Computed values

Crystal & Symmetry & Method & Formation enthalpy [eV per atom] \\
\hline
MnCo$_2$Pt & P4/mmm & DFT-PBEsol & -0.06 \\